First-principles data

Crystal & Space group & System & Method & Remark & Result & experiment \\
\hline
AgP2 & P21/c & (001) surface, 14.5 Å film & r2SCAN+D4 & - & electron affinity χ 5.0 eV & - \\
fluorite-type AuGa₂ (111) surface & - & 7.0 Å film & GGA-PBE & - & DOS near EF (about ±0.2 eV) 0.385 states/eV per atom & - \\
ordered Hf₀.₂₅Zr₀.₇₅O₂ & Amm2 & Ta_Zr (site 1 of 2), 1 in 6 & LDA & - & net magnetic moment of the simulation cell (spin only) 0.904 μB; largest local magnetic moment (spin contribution) 0.565 μB & - \\
MgZn3 & P63/mmc & - & PET-OMAD-S (machine-learned potential) & - & cell volume per atom 15 Å³ per atom & - \\
Nb₃B₂ (100) surface & P4/mbm & 12.3 Å film & GGA-PBE & - & electron work function 3.5 eV & Nb3B2 (P4/mbm): work function = 3.37 eV (298 K) \\
RbAlO₂ & Pna2₁ & - & GGA-PBE & without LO-TO splitting & highest Γ-point phonon frequency 893 cm⁻¹ & - \\
MgCdZnO3 & P3m1 & neutral Mg vacancy, 24-atom cell, from the pure elements & PET-OMat-S+D3(BJ) (machine-learned potential) & - & formation energy E_f 8.5 eV & - \\
CsLuS₂ (11-20) surface & R-3m & 7.9 Å film & r²SCAN & - & average nearest-neighbor distance 2.811 angstrom; height difference between the highest and lowest nuclei in the film 7.093 angstrom; min. internuclear distance 2.527 angstrom & - \\
NaFeO2 & P41212 & neutral Fe vacancy, 32-atom cell, from the pure elements & GGA-PBEsol & - & formation energy E_f 4.4 eV & - \\
InGa₄As₄Sb (11-20) surface & R3m & 6.2 Å film & PBE+D3(BJ) & - & electron affinity χ 4.5 eV & - \\
In₄SiGe₃O₁₄ & R-3m & - & GGA-PBE & - & cell volume per atom 11 Å³ per atom & - \\
Ga₃As₂Sb & P3m1 & - & RPBE & - & cell volume per atom 27 Å³ per atom & - \\